Computed values

## homogeneous gas reaction SiHCl3 + Br → SiCl3 + HBr (abstraction by Br)
PBE0-D3(BJ)//ωB97X-D3(BJ) results
reaction enthalpy at 298 K: 7.4 kJ/mol

## the gas-phase oxidative addition Cu(acac) + Si2H6 → Cu(SiH3)2(acac), acac: acetylacetonate
r2SCAN-D4//ωB97X-D3(BJ) results
remark: the same calculation in ωB97M-V missed its lab check on transition metals' reaction enthalpies; the bond is only partly broken in the product
reaction enthalpy at 298 K: -127.8 kJ/mol